DFT results

r2SCAN predicts that a neutral Ga vacancy in Zr4AuGa [P4/mcc] (24-atom cell, from the pure elements) has a ΔE_f of 2.80 eV.